First-principles data

Q: What does a learned potential give for Si0.73Al0.27OxNy glass (N/(N+O) = 0.19)?
A: The specific mass is 2.535 g/cm³, the number density is 75.880 atoms/nm³ and the mean coordination number (CN) of cations is 4.043.

Task: estimate the r2SCAN with HSE06's shift result for Hf0.5Al0.24La0.17Sr0.09OxNy glass (N/(N+O) = 0.2) (remark: a learned potential made the glass).
Answer: computed optical band gap Eg from the Tauc plot 3.913 eV and refractive index n at λ = 633 nm 2.091

Q: What does r2SCAN+rVV10 give for As35Se5Te60 glass (remark: a learned potential made the glass; this method failed its lab check; its conductivities tend to be low)?
A: The Allen–Feldman κ at 100 K is 0.125 W/(m K), the Allen–Feldman κ at 150 K is 0.129 W/(m K), the Allen–Feldman κ at 200 K is 0.131 W/(m K), the Allen–Feldman κ at 250 K is 0.132 W/(m K), the Allen–Feldman κ at 400 K is 0.133 W/(m K) and the Allen–Feldman κ at 500 K is 0.133 W/(m K).

Q: What does r2SCAN+rVV10 give for Hf0.64Zr0.24Mg0.12O1.88 glass (remark: a learned potential made the glass; this method failed its lab check; its conductivities tend to be low)?
A: The Allen–Feldman κ at 600 K is 1.03 W/(m K).

Task: estimate the r2SCAN+rVV10 result for amorphous Ge45S55 (remark: a learned potential made the glass; its conductivities tend to be high).
Answer: Cahill-Pohl minimum thermal conductivity at 300 K 0.45 W/(m K), Cahill-Pohl lower limit to the thermal conductivity at high T 0.46 W/(m K), P-wave velocity VP 3.27 km/s and transverse elastic wave velocity 1.85 km/s

Q: What does HSE06 give for amorphous Ge23Sb22Se35.8Te19.2 (remark: a learned potential made the glass)?
A: The computed bandgap without tail states is 1.593 eV.

Q: What does r2SCAN+rVV10 give for Si0.65La0.3Al0.05OxNy glass (N/(N+O) = 0.19) (remark: a learned potential made the glass)?
A: The harmonic vibrational heat capacity per unit mass at 100 K is 0.197 J/(g K), the harmonic vibrational heat capacity per unit mass at 150 K is 0.296 J/(g K), the harmonic vibrational heat capacity per unit mass at 200 K is 0.376 J/(g K), the harmonic vibrational heat capacity per unit mass at 250 K is 0.442 J/(g K), the harmonic vibrational heat capacity per unit mass at 300 K is 0.496 J/(g K) and the harmonic vibrational heat capacity per unit mass at 400 K is 0.574 J/(g K).

Task: estimate the r2SCAN+rVV10 result for amorphous 88Ta2O5·12La2O3 (remark: a learned potential made the glass).
Answer: harmonic vibrational heat capacity per unit mass at 100 K 0.132 J/(g K), harmonic vibrational heat capacity per unit mass at 150 K 0.191 J/(g K), harmonic vibrational heat capacity per unit mass at 200 K 0.235 J/(g K), harmonic vibrational heat capacity per unit mass at 250 K 0.269 J/(g K), harmonic vibrational heat capacity per unit mass at 300 K 0.294 J/(g K) and harmonic vibrational heat capacity per unit mass at 400 K 0.328 J/(g K)